Calculated properties

At the GW (G₀W₀@HSE06) level, Zn2TiSe4 [I-42m] shows a theoretical minimum direct energy gap of 2.836 eV.
At the M08-HX level, sinoite (Si2N2O) (+2.4% shear strain between [100] and [001]) shows a theoretical minimum direct energy gap of 8.263 eV.